DFT results

Formula	Case	Theory	Remark	Result
gas-phase reaction InCl3(PMe3) → InCl3 + PMe3	-	a collision-limit estimate on r²SCAN-D4//PBE0-D3(BJ)	not checked against measurements	log10 of an upper bound on the high-pressure rate constant in s⁻¹ (200 °C) 1.6; log10 of an upper bound on the high-pressure rate constant in s⁻¹ (300 °C) 4.4; log10 of an upper bound on the high-pressure rate constant in s⁻¹ (400 °C) 6.4
gas-phase reaction Ti(CH2tBu)Cl3 → TiCl3 + CH2tBu	-	a collision-limit estimate on r²SCAN-D4//PBE0-D3(BJ)	not checked against measurements	log10 of an upper bound on the high-pressure rate constant in s⁻¹ (200 °C) -3.8; log10 of an upper bound on the high-pressure rate constant in s⁻¹ (300 °C) 0.3; log10 of an upper bound on the high-pressure rate constant in s⁻¹ (400 °C) 3.2
the gas-phase reaction AlMe2(SiCl3) → AlMe2 + SiCl3	-	a collision-limit estimate on ωB97M-V//PBE0-D3(BJ)	not checked against measurements	log10 of an upper bound on the high-pressure rate constant in s⁻¹ (200 °C) -17.1; log10 of an upper bound on the high-pressure rate constant in s⁻¹ (300 °C) -10.9; log10 of an upper bound on the high-pressure rate constant in s⁻¹ (400 °C) -6.6
gas-phase reaction HfF4(NHMe2) → HfF4 + HNMe2	-	a collision-limit estimate on ωB97M(2)//PBE0-D3(BJ)	not checked against measurements	log10 of an upper bound on the high-pressure rate constant in s⁻¹ (200 °C) 4.8; log10 of an upper bound on the high-pressure rate constant in s⁻¹ (300 °C) 7.1; log10 of an upper bound on the high-pressure rate constant in s⁻¹ (400 °C) 8.7
gas-phase reaction Si3H8 → SiH2(SiH3) + SiH3	-	a collision-limit estimate on ωB97M-V//PBE0-D3(BJ)	not checked against measurements	log10 of an upper bound on the high-pressure rate constant in s⁻¹ (200 °C) -16.3; log10 of an upper bound on the high-pressure rate constant in s⁻¹ (300 °C) -10.2; log10 of an upper bound on the high-pressure rate constant in s⁻¹ (400 °C) -5.9
gas-phase reaction InF3(NH2Me) → InF3 + MeNH2	-	a collision-limit estimate on ωB97M(2)//PBE0-D3(BJ)	not checked against measurements	log10 of an upper bound on the high-pressure rate constant in s⁻¹ (200 °C) 0.4; log10 of an upper bound on the high-pressure rate constant in s⁻¹ (300 °C) 3.4; log10 of an upper bound on the high-pressure rate constant in s⁻¹ (400 °C) 5.5
the gas-phase reaction InCl2(OSiH3) → InCl2 + OSiH3	-	a collision-limit estimate on r²SCAN-D4//PBE0-D3(BJ)	not checked against measurements	log10 of an upper bound on the high-pressure rate constant in s⁻¹ (200 °C) -18.4; log10 of an upper bound on the high-pressure rate constant in s⁻¹ (300 °C) -11.9; log10 of an upper bound on the high-pressure rate constant in s⁻¹ (400 °C) -7.3
gas-phase reaction Ir(iPr-amd)(chd) → Ir(chd) + iPr-amd	chd: 1,3-cyclohexadiene, iPr-amd: N,N'-diisopropylacetamidinato	a collision-limit estimate on ωB97M-V//PBE0-D3(BJ)	not checked against measurements	log10 of an upper bound on the high-pressure rate constant in s⁻¹ (200 °C) -33.8; log10 of an upper bound on the high-pressure rate constant in s⁻¹ (300 °C) -24.2; log10 of an upper bound on the high-pressure rate constant in s⁻¹ (400 °C) -17.4
gas-phase reaction [GaCl2I]2 → 2 GaCl2I	-	a collision-limit estimate on CCSD(T)//PBE0-D3(BJ)	not checked against measurements	log10 of an upper bound on the high-pressure rate constant in s⁻¹ (200 °C) 9.0; log10 of an upper bound on the high-pressure rate constant in s⁻¹ (300 °C) 10.8; log10 of an upper bound on the high-pressure rate constant in s⁻¹ (400 °C) 12.1
gas-phase reaction SiF3(OCH2CF3) → SiF3 + OCH2CF3	-	a collision-limit estimate on CCSD(T)//PBE0-D3(BJ)	not checked against measurements	log10 of an upper bound on the high-pressure rate constant in s⁻¹ (200 °C) -39.0; log10 of an upper bound on the high-pressure rate constant in s⁻¹ (300 °C) -28.7; log10 of an upper bound on the high-pressure rate constant in s⁻¹ (400 °C) -21.5
gas-phase reaction TaCl5(thf) → TaCl5 + THF	thf: tetrahydrofuran	a collision-limit estimate on CCSD(T)//PBE0-D3(BJ)	not checked against measurements	log10 of an upper bound on the high-pressure rate constant in s⁻¹ (200 °C) 6.8; log10 of an upper bound on the high-pressure rate constant in s⁻¹ (300 °C) 8.9; log10 of an upper bound on the high-pressure rate constant in s⁻¹ (400 °C) 10.3
the gas-phase reaction GeH2I2 → GeHI2 + H	-	a collision-limit estimate on CCSD(T)//PBE0-D3(BJ)	not checked against measurements	log10 of an upper bound on the high-pressure rate constant in s⁻¹ (200 °C) -18.7; log10 of an upper bound on the high-pressure rate constant in s⁻¹ (300 °C) -12.4; log10 of an upper bound on the high-pressure rate constant in s⁻¹ (400 °C) -8.0
gas-phase reaction AlF3(NMe3) → AlF3 + NMe3	-	a collision-limit estimate on r²SCAN-D4//PBE0-D3(BJ)	not checked against measurements	log10 of an upper bound on the high-pressure rate constant in s⁻¹ (200 °C) -2.8; log10 of an upper bound on the high-pressure rate constant in s⁻¹ (300 °C) 0.9; log10 of an upper bound on the high-pressure rate constant in s⁻¹ (400 °C) 3.4
gas-phase reaction Fe(CO)4(OH2) → Fe(CO)3(OH2) + CO	-	a collision-limit estimate on ωB97M-V//PBE0-D3(BJ)	not checked against measurements; unsure, as CCSD(T) disagrees; a ground state's spin is unsure	log10 of an upper bound on the high-pressure rate constant in s⁻¹ (200 °C) 10.3; log10 of an upper bound on the high-pressure rate constant in s⁻¹ (300 °C) 11.9; log10 of an upper bound on the high-pressure rate constant in s⁻¹ (400 °C) 13.0
gas-phase reaction AlH2(NEtMe) → AlH2 + NEtMe	-	a collision-limit estimate on PBE0-D3(BJ)	not checked against measurements	log10 of an upper bound on the high-pressure rate constant in s⁻¹ (200 °C) -22.4; log10 of an upper bound on the high-pressure rate constant in s⁻¹ (300 °C) -15.2; log10 of an upper bound on the high-pressure rate constant in s⁻¹ (400 °C) -10.2
the gas-phase reaction RuCpEt(CO)2 → RuCpEt(CO) + CO	-	a collision-limit estimate on ωB97M(2)//PBE0-D3(BJ)	not checked against measurements	log10 of an upper bound on the high-pressure rate constant in s⁻¹ (200 °C) 2.0; log10 of an upper bound on the high-pressure rate constant in s⁻¹ (300 °C) 4.7; log10 of an upper bound on the high-pressure rate constant in s⁻¹ (400 °C) 6.7
gas-phase reaction GaCl2(NEtMe) → GaCl2 + NEtMe	-	a collision-limit estimate on CCSD(T)//PBE0-D3(BJ)	not checked against measurements	log10 of an upper bound on the high-pressure rate constant in s⁻¹ (200 °C) -16.1; log10 of an upper bound on the high-pressure rate constant in s⁻¹ (300 °C) -9.8; log10 of an upper bound on the high-pressure rate constant in s⁻¹ (400 °C) -5.5
the gas-phase reaction MoCpMe(CO)3 → MoCp(CO)3 + Me	-	a collision-limit estimate on r²SCAN-D4//PBE0-D3(BJ)	not checked against measurements	log10 of an upper bound on the high-pressure rate constant in s⁻¹ (200 °C) -0.3; log10 of an upper bound on the high-pressure rate constant in s⁻¹ (300 °C) 3.0; log10 of an upper bound on the high-pressure rate constant in s⁻¹ (400 °C) 5.3
gas-phase reaction BiCl2(OEt) → BiCl2 + OEt	-	a collision-limit estimate on CCSD(T)//PBE0-D3(BJ)	not checked against measurements	log10 of an upper bound on the high-pressure rate constant in s⁻¹ (200 °C) -9.4; log10 of an upper bound on the high-pressure rate constant in s⁻¹ (300 °C) -4.3; log10 of an upper bound on the high-pressure rate constant in s⁻¹ (400 °C) -0.7
gas-phase reaction IrCp(C2Me2)(CO) → IrCp(CO) + butyne	C2Me2: 2-butyne, butyne: 2-butyne	a collision-limit estimate on ωB97M(2)//PBE0-D3(BJ)	not checked against measurements; a ground state's spin is unsure	log10 of an upper bound on the high-pressure rate constant in s⁻¹ (200 °C) -8.4; log10 of an upper bound on the high-pressure rate constant in s⁻¹ (300 °C) -3.5; log10 of an upper bound on the high-pressure rate constant in s⁻¹ (400 °C) -0.1
gas-phase reaction SnH3(hmds) → SnH3 + hmds	hmds: bis(trimethylsilyl)amido	a collision-limit estimate on r²SCAN-D4//PBE0-D3(BJ)	not checked against measurements	log10 of an upper bound on the high-pressure rate constant in s⁻¹ (200 °C) -14.1; log10 of an upper bound on the high-pressure rate constant in s⁻¹ (300 °C) -8.3; log10 of an upper bound on the high-pressure rate constant in s⁻¹ (400 °C) -4.2
gas-phase reaction Ge(vinyl)Cl3 → GeCl3 + vinyl	-	a collision-limit estimate on ωB97M-V//PBE0-D3(BJ)	not checked against measurements	log10 of an upper bound on the high-pressure rate constant in s⁻¹ (200 °C) -19.5; log10 of an upper bound on the high-pressure rate constant in s⁻¹ (300 °C) -12.8; log10 of an upper bound on the high-pressure rate constant in s⁻¹ (400 °C) -8.0
gas-phase reaction Ga(guan) → Ga + guan	guan: N,N'-diisopropyl-2-dimethylamidoguanidinato	a collision-limit estimate on CCSD(T)//PBE0-D3(BJ)	not checked against measurements; the program warned about an electronic state	log10 of an upper bound on the high-pressure rate constant in s⁻¹ (200 °C) -25.3; log10 of an upper bound on the high-pressure rate constant in s⁻¹ (300 °C) -17.9; log10 of an upper bound on the high-pressure rate constant in s⁻¹ (400 °C) -12.7
gas-phase reaction BiBr3 → BiBr2 + Br	-	a collision-limit estimate on ωB97M(2)//PBE0-D3(BJ)	not checked against measurements	log10 of an upper bound on the high-pressure rate constant in s⁻¹ (200 °C) -9.9; log10 of an upper bound on the high-pressure rate constant in s⁻¹ (300 °C) -5.2; log10 of an upper bound on the high-pressure rate constant in s⁻¹ (400 °C) -1.9
gas-phase reaction TaCl4(acac) → TaCl4 + acac	acac: acetylacetonato	a collision-limit estimate on CCSD(T)//PBE0-D3(BJ)	not checked against measurements	log10 of an upper bound on the high-pressure rate constant in s⁻¹ (200 °C) -24.8; log10 of an upper bound on the high-pressure rate constant in s⁻¹ (300 °C) -16.8; log10 of an upper bound on the high-pressure rate constant in s⁻¹ (400 °C) -11.2
gas-phase reaction GeMe3(NC4H8) → GeMe3 + NC4H8	NC4H8: pyrrolidino	a collision-limit estimate on ωB97M(2)//PBE0-D3(BJ)	not checked against measurements	log10 of an upper bound on the high-pressure rate constant in s⁻¹ (200 °C) -16.0; log10 of an upper bound on the high-pressure rate constant in s⁻¹ (300 °C) -9.7; log10 of an upper bound on the high-pressure rate constant in s⁻¹ (400 °C) -5.4
gas-phase reaction ZnCl2(C2H4) → ZnCl2 + C2H4	-	a collision-limit estimate on CCSD(T)//PBE0-D3(BJ)	not checked against measurements; a ligand is only loosely held	log10 of an upper bound on the high-pressure rate constant in s⁻¹ (200 °C) 12.0; log10 of an upper bound on the high-pressure rate constant in s⁻¹ (300 °C) 12.7; log10 of an upper bound on the high-pressure rate constant in s⁻¹ (400 °C) 13.1
the gas-phase reaction InMe(NH2)2 → InMe(NH2) + NH2	-	a collision-limit estimate on r²SCAN-D4//PBE0-D3(BJ)	not checked against measurements	log10 of an upper bound on the high-pressure rate constant in s⁻¹ (200 °C) -12.8; log10 of an upper bound on the high-pressure rate constant in s⁻¹ (300 °C) -7.4; log10 of an upper bound on the high-pressure rate constant in s⁻¹ (400 °C) -3.5
gas-phase reaction SnF4(AsH3) → SnF4 + AsH3	-	a collision-limit estimate on ωB97M-V//PBE0-D3(BJ)	not checked against measurements	log10 of an upper bound on the high-pressure rate constant in s⁻¹ (200 °C) 12.2; log10 of an upper bound on the high-pressure rate constant in s⁻¹ (300 °C) 13.0
gas-phase reaction MgCp2(NH2Me) → MgCp2 + MeNH2	-	a collision-limit estimate on CCSD(T)//PBE0-D3(BJ)	not checked against measurements	log10 of an upper bound on the high-pressure rate constant in s⁻¹ (200 °C) 12.4
the gas-phase reaction Pt(EtCp)2 → Pt(EtCp) + EtCp	-	a collision-limit estimate on ωB97M-V//PBE0-D3(BJ)	not checked against measurements	log10 of an upper bound on the high-pressure rate constant in s⁻¹ (200 °C) -15.3; log10 of an upper bound on the high-pressure rate constant in s⁻¹ (300 °C) -8.8; log10 of an upper bound on the high-pressure rate constant in s⁻¹ (400 °C) -4.3
the gas-phase reaction Hf(OMe)4 → Hf(OMe)3 + OMe	-	a collision-limit estimate on r²SCAN-D4//PBE0-D3(BJ)	not checked against measurements	log10 of an upper bound on the high-pressure rate constant in s⁻¹ (200 °C) -29.6; log10 of an upper bound on the high-pressure rate constant in s⁻¹ (300 °C) -20.7; log10 of an upper bound on the high-pressure rate constant in s⁻¹ (400 °C) -14.4